First-principles data

With CCSD(T)//PBE0-D3(BJ), we obtain for the gas-phase reaction Hf(NMe2)4 + NH3 → Hf(NH2)(NMe2)3 + HNMe2 (remark: not checked against measurements) a heat of reaction at 298 K (ΔH, negative if exothermic) of 8.2 kJ mol⁻¹.
With ωB97M-V//ωB97X-D3(BJ), we obtain for the gas-phase dissociation RuCp(allyl)⁺ → RuCp + allyl⁺ (remark: not checked against measurements) a dissociation energy D_0 of 5.09 eV.
Calculations on the gas-phase reaction MoO2F2 → MoOF2 + O with CCSD(T)//PBE0-D3(BJ) (remark: not checked against measurements) yield a bond strength as the dissociation enthalpy at T = 298 K of 614.5 kJ mol⁻¹.
Calculations on Ir/Ir(111), single adatom at an A-type step with alternating Ir and Ge edge atoms with r2SCAN+rVV10 (remark: the adatom is metastable, as it's lower once it enters or rearranges the surface; the added element's arrangement is assumed) yield a nearest-neighbour distance to Ir at the foot of the step of 2.48 angstrom, a Bader net atomic charge at the bottom of the step of -0.18 e and a Hirshfeld spin moment, absolute value, at the step's foot of 0.00 μ_B.
Calculations on the point defect N_{As} in zincblende gallium monoarsenide (F-43m) (electrically neutral) with PBEsol (partly with r2SCAN force constants) + T-matrix and Boltzmann transport (remark: the same calculation in r2SCAN missed its lab check) yield a lattice thermal conductivity (LTC) with 1 × 10^17 defects/cm^3 at T = 300 K of 35.9 W m-1 K-1, a phonon thermal conductivity at 300 K and a defect density of 1 × 10¹⁸ cm⁻³ of 35.8 W m-1 K-1, a κL at 300 K with 1 × 10¹⁹ defects/cm³ of 34.6 W m-1 K-1, a κL at 300 K with 1 × 10²⁰ defects/cm³ of 27.5 W m-1 K-1 and a κL at 300 K with 1 × 10²¹ defects/cm³ of 14.7 W m-1 K-1.
With HSE06 on r2SCAN geometries, we obtain for a Ga atom (bonded to 4 O at 1.82 to 1.94 Å) in InGaZnO4 quenched into the amorphous state at 3 K ps⁻¹ (pristine, quenched model 1) (remark: such values missed their lab check; a learned potential made the glass) a ⁷¹Ga quadrupolar coupling constant C_Q of 20.1 MHz.
With DFT (LDA), we obtain for Ba-doped tetragonal (P42/nmc) Hf0.25Zr0.75O2 with Ba on 6.25% of cation sites and compensating vacancies on 3.12% of O sites (zero external stress, random alloy modelled by one Zr23Hf7Ba2O62 SQS) (remark: not checked against measurements; the tetragonal cell is distorted, and is tetragonal only on average) a shortest pseudocubic lattice parameter of 5.074 angstrom, a bpc (apc ≤ bpc ≤ cpc) of 5.098 angstrom and a longest cell edge in the pseudocubic setting of 5.120 angstrom.
With DFT (LDA), we obtain for a rutile TiO2/ZrO2 (110) superlattice (1 and 1 cation planes in turn, stress-free, space group Pc, the ideal rutile cell's axes a ≤ b) (remark: the same calculation in r2SCAN+rVV10 missed its lab check; the cell is polar, so this may be a frozen ferroelectric's response; undoped rutile TiO2 comes out much too soft) a wavenumber of the soft transverse optical phonon polarised along a of 166 1/cm, a frequency of the soft mode polarized along b of 166 1/cm, a c-axis soft-mode frequency of 65 1/cm, a soft-mode share of the a-axis lattice permittivity of 0.44, a fraction of the b-axis ionic permittivity due to the soft mode of 0.44 and a soft-mode share of the c-axis lattice permittivity of 0.61.
Calculations on Al lattice sites left vacant at random in MoAl5 (R-3c) (defect-to-lattice-site ratio 6.2:100, corresponding to 8% of the aluminum positions) with LDA on PBEsol geometries (remark: many defects may have changed form on relaxing) yield an electronic density of states at the Fermi energy, N(EF) of 0.35 states/(eV atom).
Calculations on the gas-phase dissociative electron attachment e⁻ + SnH2Cl2 → SnH2Cl + Cl⁻ with CCSD(T)//ωB97X-D3(BJ) (remark: not checked against measurements) yield a thermodynamic threshold (T = 0 K) of 0.38 eV.
Calculations on an O atom (neighbours Ga at 1.87 Å (which has 4 O), Ga at 1.90 Å (4 O), Ga at 2.13 Å (4 O); 2.45 Å from the defect) at an O vacancy (charge +1; the missing O was bonded to 3 Ga; nearest metals Ga at 1.8 Å, Ga at 1.9 Å, Ga at 2.6 Å, Ga at 3.1 Å and Ga at 3.5 Å) in amorphous-phase Ga2O3 with HSE06 on r2SCAN geometries (remark: a learned potential made the glass; this form is never the stable one in HSE06) yield a s-projected atomic spin population (PAW sphere) of 0.012 electrons and a p-electron spin moment of the atom within its PAW sphere of 0.045 electrons.
Calculations on a shorted SrRuO3(001)/BaTiO3(001)/SrRuO3(001) MFM stack (tetragonal P4mm ferroelectric, RuO2 electrode termination) (17 cation planes thick, ending in BaO, cubic perovskite SrRuO3 strained to fit the film, abrupt single-domain model, with Pb in place of all the outermost cations at its top interface, polarized toward the top interface) with PBEsol with a finer k-mesh on r2SCAN+rVV10 geometries (remark: the same calculation in HSE06 missed its lab check; sensitive to spin; a band edge may be pinned at the Fermi level) yield an EC − EF at the interface that the polarisation points away from of 0.80 eV, a φBn at the interface where P points from the film into the electrode of 0.14 eV, a hole SBH at the interface on the tail side of the polarization vector of 1.01 eV and a depth of the valence-band maximum below the electrode Fermi level (P toward the interface) of 1.67 eV.